Calculated properties

Crystal, System, Theory, Remark, "Infrared intensity (per cell, field normal to the surface) [km/mol]"
α-cristobalite SiO2(101) with 4.9 single silanols per nm², "band of the antisymmetric Si-O stretch of O bonded to two Si (one mode per cell) at the reacting site before the step O-SiMe3* + ZnEt2 → O-ZnEt* + SiMe3Et (earlier: SiMe3(NMe2) binds at O-H and loses NMe2 as HNMe2), 1.6 nm² cell", DFT (PBEsol), not checked against measurements, 310